Compound & Symmetry & System & Method & Remark & Surface energy [J m⁻²] \\
\hline
hexagonal molybdenum monophosphide & - & (11$\bar{2}$0) surface plane, 6.4-Å-thick slab & DFT (LDA) & - & 2.77 \\
LiFeSSe & No. 156 & (11$\bar{2}$0) surface plane, 8.8-Å-thick slab & DFT (LDA) & doubtful & 0.20 \\
Na$_3$Bi (trisodium bismuthide) & No. 225 & (110) surface plane, 10.8-Å-thick slab & PET-OMAD-S (machine-learned potential) & - & 0.33 \\
PdNiSi$_2$ & No. 11 & (001) surface plane, 5.9-Å-thick slab & PET-OMat-S (machine-learned potential) & - & 1.39 \\
m-hafnium(IV) oxide & - & (010) surface plane, 5.2-Å-thick slab & DFT (PBE) & doubtful: it includes the strain energy of another functional's geometry & 2.48 \\
LaYO$_3$ (lanthanum yttriate) & No. 164 & (11$\bar{2}$0) surface plane, 5.7-Å-thick slab & DFT (PBEsol) & - & 1.29 \\
GaAl$_2$P$_3$ & No. 119 & (100) surface plane, 5.8-Å-thick slab & PET-MAD-S 1.6+D3(BJ) (machine-learned potential) & - & 1.17 \\
AgInBi & No. 44 & (100) surface plane, 8.0-Å-thick slab & DFT (r2SCAN) & doubtful: it includes the strain energy of another functional's geometry & 0.26 \\
Ni$_2$In$_3$ & No. 164 & (0001) surface plane, 15.9-Å-thick slab & DFT (LDA) & doubtful: it includes the strain energy of another functional's geometry & 1.35 \\
CsI3 & Pnma & (001) surface, 5.2 Å film & MS2 & doubtful: it includes the strain energy of another functional's geometry & 0.07 \\
L21 NbRu$_2$Al & - & (110) surface plane, 6.6-Å-thick slab & DFT (r2SCAN) & doubtful: it includes the strain energy of another functional's geometry & 2.77 \\
TiSiC$_2$ & No. 186 & (10$\bar{1}$0) surface plane, 14.0-Å-thick slab & DFT (LDA) & doubtful: it includes the strain energy of another functional's geometry & 2.34 \\